With ωB97M-V/SMD//B3LYP-D4, we obtain for oxidation of the Ge-H bond of GeH2(SiH3)-H (SiGe cluster model) by peracetic acid(aq) with HF(aq) (concerted oxidation pathway, 3 extra explicit waters, 1 mol L⁻¹ pre-associated etchant) (remark: this method missed its lab check; B3LYP-D4 and ωB97M-V disagree, so the saddle may be misplaced; probably too high, as this functional overestimates saddles with a long O-O bond; ωB97M-V's barriers for Ge and SiGe are far above those from measured etch rates) a Δ‡G at 25 °C (greatest increase from the reactants or any preceding local minimum) of 130.7 kJ mol⁻¹ and a log10 of the Eyring rate constant per bond (s⁻¹) at 25 °C and 1 M preassociated etchant of -10.1.

Calculations on the aqueous cleavage of the Si-O bond of SiF-O at a corner of the prism Si6O9, on the edge between its two triangles, whose other corners bear H (a cluster model of SiO2) by acid hydrolysis with H3O⁺ (associative alternative to the lowest reaction path identified, at 1 M etchant with 3 more explicit waters) with r2SCAN-D4/SMD//B3LYP-D4 (remark: this method missed its lab check; probably too high, as the hydronium must stay beside the bond) yield a Δ‡G at 25 °C (greatest increase from the reactants or any preceding local minimum) of 100.3 kJ mol⁻¹.

Calculations on the aqueous oxidation of the Si-Si bond of Si(OH)2-Si on an edge of a ten-atom cage cut from silicon and capped with H, as on a (100) face (a cluster model of silicon) by H2O2 with HF (3 further explicit waters, etchant at 1 mol/L, its parts already together, multistep oxidation) with ωB97M-V/SMD//B3LYP-D4 (remark: this method missed its lab check) yield a Δ‡G at 25 °C (greatest increase from the reactants or any preceding local minimum) of 85.6 kJ mol⁻¹ and a log10 of the Eyring rate constant per bond (s⁻¹) at 25 °C and 1 M preassociated etchant of -2.2.

Calculations on the aqueous oxidation of the Si-Si bond of Si(OH)3-SiH(SiH3)2 (a cluster model of silicon) by peracetic acid (3 further explicit waters, etchant at 1 mol/L, multistep oxidation) with LC-ωPBE-D3(BJ)/SMD//B3LYP-D4 (remark: this method missed its lab check) yield a Δ‡G at 25 °C (greatest increase from the reactants or any preceding local minimum) of 84.4 kJ mol⁻¹ and a log10(k_Eyring/s⁻¹) per bond at 25 °C with 1 mol/L etchant of -2.0.

With ωB97M-V/C-PCM//B3LYP-D4, we obtain for the W–O bond-breaking reaction with two HF in aqueous etching of WO3, modeled by the WO2(OH)-OWO2OH cluster (3 extra explicit H2O, [preassociated etchant] = 1 M, via initial coordination of the entering group to the metal) (remark: this method missed its lab check; the metal has fewer neighbors than in many solids, so may react far more easily than its film; the metal may hold too few waters; ωB97M-V's barriers on metals are below measured ones; forms with a further bridge, which can be much lower, were left out) a Δ‡G at 25 °C (greatest increase from the reactants or any preceding local minimum) of 65.2 kJ mol⁻¹ and a log10 of the Eyring rate constant per bond (s⁻¹) at 25 °C and 1 M preassociated etchant of 1.4.

Calculations on the attack of H3PO4(aq) that breaks the Si–N bond of Si(NH2)2(OH)-NHSiH3 (a cluster representing silicon nitride) (associative alternative to the lowest reaction path identified, at 1 M etchant with 6 more explicit waters) with LC-ωPBE-D3(BJ)/SMD//B3LYP-D4 (remark: this method missed its lab check; rough, as a constrained structure stands in for a saddle; ωB97M-V's Si-N barriers are far below those from measured etch rates) yield a Δ‡G at 25 °C (greatest increase from the reactants or any preceding local minimum) of 61.9 kJ mol⁻¹.

Calculations on HF2⁻-mediated Si–Ge bond breaking with NH4⁺ participation in the SiGe model compound SiH3-GeH3 in water (associative route in 1 M pre-associated etchant with 3 extra explicit solvent waters, an alternative to the lowest-lying route located) with LC-ωPBE-D3(BJ)/SMD//B3LYP-D4 (remark: this method missed its lab check; ωB97M-V's barriers for Ge and SiGe are far above those from measured etch rates) yield a Δ‡G at 25 °C (greatest increase from the reactants or any preceding local minimum) of 100.8 kJ mol⁻¹.

With LC-ωPBE-D3(BJ)/SMD//B3LYP-D4, we obtain for Ti–N bond cleavage in Ti(OH)3-NHTi(OH)3 (a cluster model of an oxidized titanium nitride surface) by OH⁻ in aqueous solution (hydrolytic pathway, 1 M etchant, 3 added explicit waters) (remark: this method missed its lab check; the metal has fewer neighbors than in many solids, so may react far more easily than its film; the metal may hold too few waters; ωB97M-V's barriers on metals are below measured ones; forms with a further bridge, which can be much lower, were left out) a Δ‡G at 25 °C (greatest increase from the reactants or any preceding local minimum) of 21.1 kJ mol⁻¹ and a log10(k_Eyring/s⁻¹) per bond at 25 °C with 1 mol/L etchant of 9.1.